Crystal & Space group & Functional & Energy difference ΔE with respect to the P6222 phase [meV/atom] \\
\hline
WSi2 & P6/mmm & SevenNet-0 (machine-learned potential) & 421.7 \\
alpha-quartz SiO2 & P3221, trigonal & DFT (PBEsol) & -5.44 \\